First-principles data

* C (Fd-3m), Mg on C's site, charge 0, spin 1, about C3v symmetry: r²SCAN on HSE06 geometries (remark: such values missed their lab check; not corrected for spin contamination) spin-spin dipolar zero-field splitting parameter D 2161 MHz, absolute value of the rhombic ZFS parameter E (spin-spin part) 0.00 MHz